First-principles data

ScTi$_{3}$AsP [Amm2] by MS-PBEl (remark: doubtful: it includes the strain energy of another functional's geometry) → enthalpy of formation -1.00 eV per atom
cadmium metagermanate (CdGeO$_{3}$) [C2/c] by PBEsol+D3(BJ) (remark: doubtful: it includes the strain energy of another functional's geometry) → enthalpy of formation -1.49 eV per atom
Rb$_{2}$PdO$_{2}$ [Immm] by GGA-PBEsol → enthalpy of formation -1.02 eV per atom
In$_{2}$GaN$_{3}$ [P-3m1] by SevenNet-0 (machine-learned potential) → enthalpy of formation 0.16 eV per atom
Bi$_{2}$TeO$_{5}$ [Aem2] by rVV10 → enthalpy of formation -1.34 eV per atom
NbTi$_{2}$SiC$_{4}$ [Pm] by MACE-MPA-0 (machine-learned potential) (remark: doubtful: the cells may differ in a second way, such as a distortion that only some of them made, so their differences needn't come from the stated change) → enthalpy of formation -0.13 eV per atom
SnSbO$_{2}$Cl [Cmcm] by MACE-MPA-0 (machine-learned potential) → enthalpy of formation -1.39 eV per atom
Cd$_{3}$ZnTe$_{3}$Se [Cm] by optB88-vdW (remark: doubtful: it includes the strain energy of another functional's geometry) → enthalpy of formation -0.45 eV per atom
hafnium zirconium titanium sulfide HfZrTiS6 [Cm] by PET-OMat-S+D3(BJ) (machine-learned potential) → enthalpy of formation -1.58 eV per atom
SnPbGe4Si10 [Amm2] by SevenNet-0 (machine-learned potential) → enthalpy of formation 0.11 eV per atom
LiTaCoAl [F-43m] by HSE (remark: doubtful: it includes the strain energy of another functional's geometry) → enthalpy of formation -0.22 eV per atom
Y$_{2}$ScN$_{3}$ [P-3m1] by r²SCAN → enthalpy of formation -2.00 eV per atom
Sc$_{4}$ZnN$_{3}$ [P6$_{3}$/mmc] by optB88-vdW (remark: doubtful: it includes the strain energy of another functional's geometry) → enthalpy of formation -1.88 eV per atom
Fe$_{4}$Pt$_{5}$ [I4/mmm] by MS1 (remark: doubtful: it includes the strain energy of another functional's geometry) → enthalpy of formation -0.24 eV per atom
In2GaTe3 [I4/mmm] by MACE-MPA-0 (machine-learned potential) → enthalpy of formation -0.29 eV per atom
MgHg3Te4 [R3m] by OFR2 (remark: doubtful: it includes the strain energy of another functional's geometry) → enthalpy of formation -0.34 eV per atom
tungsten digermanide (WGe$_{2}$) [Cmcm] by RPA@r2SCAN → enthalpy of formation 0.29 eV per atom
Na$_{2}$Pb$_{2}$S$_{3}$ [C2/m] by PET-MAD-S 1.6 (machine-learned potential) → enthalpy of formation -0.95 eV per atom
BaPd2SnSb [P21/m] by GGA-PBEsol → enthalpy of formation -0.81 eV per atom
ZrCoNiZn [F-43m] by r2SCAN+rVV10 → enthalpy of formation -0.27 eV per atom
Sc$_{3}$RhPd$_{2}$Ga$_{3}$ [P-62m] by SevenNet-0 (machine-learned potential) → enthalpy of formation -0.91 eV per atom
Hf4Ir3RhAs4 [P-43m] by PET-OMat-S+D3(BJ) (machine-learned potential) → enthalpy of formation -0.89 eV per atom
Fe$_{5}$Co$_{2}$Ni$_{5}$ [C2/m] by r²SCAN → enthalpy of formation -0.07 eV per atom
KNa$_{2}$GaH$_{6}$ [Fm-3m] by GGA-PBEsol → enthalpy of formation 0.04 eV per atom